Simulation summary

Sn2CdPbSe4 [Pmmm], neutral Sn vacancy, supercell size: 32 atoms, reference: pure elements / SevenNet-l3i5 (machine-learned potential) / formation energy: 0.65 eV
CdZn2BeSeTe3 [Cm] / r2SCAN+rVV10 (remark: doubtful: it includes the strain energy of another functional's geometry) / energy of mixing from BeZn3SeTe3 and BeCd3SeTe3 in the Cm structure: 11.93 meV/atom
GaPdLa [P-62m] / PET-OMat-S (machine-learned potential) / bulk modulus: 72 GPa
Al6Ag [I4/mmm], (101) surface, 8.6 Å thin film / r2SCAN / density of states within about 0.2 eV of the Fermi level: 0.394 states/eV per atom
Tl2SeI4 [I4/mmm] / PBEsol / hole mass (harmonic mean over directions): 0.582 m_e / shear modulus (Hill average): 7.24 GPa / Young's modulus (Hill average): 18.54 GPa / elastic constant C11: 29.66 GPa / elastic constant C12: 8.21 GPa
Fe2ThGe2 [I4/mmm], Si substitutional on Ge, substituted fraction x = 1/10 / r2SCAN+rVV10 / density of states within about 0.4 eV of the Fermi level: 0.670 states/eV per atom
CrSb3Se4S4 [C2/m] / PBEsol+DMFT / largest lasting moment of a d shell in the paramagnet: 2.635 μB / largest instantaneous moment of a d shell: 3.007 μB
Pd2MgAs, (001)-oriented film, around 8 Å in thickness, indices relative to the ordered structure's axes / v2-sregTM / density of states within about 0.2 eV of the Fermi level: 0.466 states/eV per atom
Ta5C2N3 [Cm], Nb substitutional on Ta (site 5 of 5), substituted fraction x = 1/15 / vdW-DF-cx / density of states within about 0.4 eV of the Fermi level: 0.460 states/eV per atom
SrZnBiSb [I4/mmm], (100) surface, 4.5 Å film / SG4 (remark: doubtful: it includes the strain energy of another functional's geometry) / surface energy: 0.54 J/m2
ZrCu2Sr2Se5 [C2/m], neutral Se self-interstitial, supercell size: 30 atoms, reference: pure elements / PBEsol / formation energy: 1.59 eV
BaCaIr2N2 [P-4m2], neutral Ba vacancy, 24-atom cell / r2SCAN / mean outward shift of the defect site's first shell of neighbours: 0.029 Å / largest shift of a host atom: 0.243 Å